crystal  space group  system  theory  result
O4PbSn3  Amm2  two-dimensional (2D) nanosheet, 1L nanosheet  PBE+D3(BJ)  mean distance to the nearest neighbour 2.213 Å; height between the outermost atoms 2.432 Å; lattice constant a 4.068 Å; lattice constant b 7.249 Å
Cd6S3Se2Te  P31m  (10-10) face, t_film = 13.0 Å  PBE  mean distance to the nearest neighbour 2.573 Å; distance between the film's outermost nuclei 11.49 Å; shortest distance between two atoms 2.467 Å
Pb5SSe4  Immm  (100) face, t_film = 8.7 Å  PBE  mean distance to the nearest neighbour 2.850 Å; distance between the film's outermost nuclei 6.627 Å; shortest distance between two atoms 2.761 Å
CoGe  Pm-3m  (110) face, t_film = 4.1 Å  PBE  mean distance to the nearest neighbour 2.495 Å; distance between the film's outermost nuclei 2.260 Å; shortest distance between two atoms 2.495 Å